Calculated properties

At the HSE06 hybrid DFT level, LiIrPb2O6 (space group R3) shows a DOS near E_F (about ±0.4 eV) of 0.305 states/eV per atom.
At the r2SCAN meta-GGA level, a neutral Pd vacancy (site 3 of 5) in PtPd12Bi3 (space group P4/mmm) (32-atom cell) shows a DOS near E_F (about ±0.4 eV) of 0.677 states/eV per atom.
At the DFT (PBEsol) level, Ge-site Sb in Y5Ge3 (space group No. 193) (1-in-12 replacement) shows a DOS near E_F (about ±0.4 eV) of 0.660 states/eV per atom.
According to HSE06 hybrid DFT, Ge substituting for Si in Ba3Ga2Si2 (space group C2/m) (1 in 10) has a DOS near E_F (about ±0.4 eV) of 0.313 states/eV per atom.
According to r2SCAN meta-GGA, Cu-site Zn in Cu2SnTe3 (space group No. 8) (1-in-10 replacement) has a DOS near E_F (about ±0.4 eV) of 0.313 states/eV per atom.
At the r2SCAN meta-GGA level, a neutral Rh vacancy in RhCu5 (space group Cmmm) (36-atom cell) shows a DOS near E_F (about ±0.4 eV) of 0.469 states/eV per atom.
At the GAM level, Sc2FeZnC (space group C2/m) shows a DOS near E_F (about ±0.4 eV) of 0.448 states/eV per atom.
According to r2SCAN meta-GGA, a neutral Se-on-S antisite in Sc4PSe2S (space group No. 10) (32-atom supercell) has a DOS near E_F (about ±0.4 eV) of 0.452 states/eV per atom.